Simulation summary

SrGeOSe₂ [P2₁2₁2₁] was studied in Boltzmann equation in r2SCAN, where its isotropic average of the lattice thermal conductivity tensor at 300 K (Boltzmann transport, r2SCAN meta-GGA) equals 1.06 W/m·K.
Within Boltzmann equation in r2SCAN, La₂O₂Te [I4/mmm] (temperature: 300) is found to have an isotropic average of the lattice thermal conductivity tensor at 300 K (Boltzmann transport, r2SCAN meta-GGA) of 7.72 W/m·K.
Within Boltzmann equation in r2SCAN+rVV10, CdBaCs₂Sb₂ [Pmc2₁] (temperature: 300) is found to have an isotropic average of the lattice thermal conductivity tensor at 300 K (Boltzmann transport, r2SCAN meta-GGA) of 0.54 W/m·K.
Within Boltzmann equation in r2SCAN, MgP₂O₆ [C2/c] (temperature: 300) is found to have an isotropic average of the lattice thermal conductivity tensor at 300 K (Boltzmann transport, r2SCAN meta-GGA) of 7.42 W/m·K, a minimum over directions of the r2SCAN lattice thermal conductivity (LTC) at 300 K of 4.91 W/m·K, a maximum-to-minimum directional phonon thermal conductivity ratio at 300 K from the r²SCAN functional of 2.5, a r2SCAN average phonon linewidth-to-frequency ratio at 300 K of 1.3 % and a ratio of coherence conductivity κc to total lattice thermal conductivity κL at 300 K (BTE with the r2SCAN functional) of 6 %.